Simulation summary

With vdW-DF2, we obtain for yttrium scandium indium nitride (Y₃Sc₂InN₆) in P2/m, no. 10 (remark: doubtful: it includes the strain energy of another functional's geometry) an E_mix (ref. Sc₅InN₆ and Y₅InN₆, both P2/m) of 46.97 meV per atom.